ZnGeN$_{2}$ (R$\bar{3}$m, rhombohedral) (+2% biaxial strain in the (10-10) plane, other dimensions held) was studied in r²SCAN, where its strain energy per atom equals 12.07 meV/atom and its average in-plane stress (σ$_{xx}$ + σ$_{yy}$)/2 (tensile > 0) equals 9.825 GPa.
ZrTiSi (P4/nmm, tetragonal) was studied in PET-OMat-S (machine-learned potential), where its V/N equals 17.7 Å^3/atom.
Within DFT-LDA, ordered CsSnBr$_{2}$Cl$_{0.5}$I$_{0.5}$ (Amm2, orthorhombic) (remark: doubtful: the cell and its end members may not have kept one structure) is found to have an alloy formation enthalpy from the Amm2 parent compounds Cs$_{2}$Sn$_{2}$Cl$_{5}$I and Cs$_{2}$Sn$_{2}$Br$_{5}$I of -3.990 meV/atom.
Ca3MnC4 (C2/m) was studied in optB88-vdW, where its net spin moment equals 0.25 μB/atom.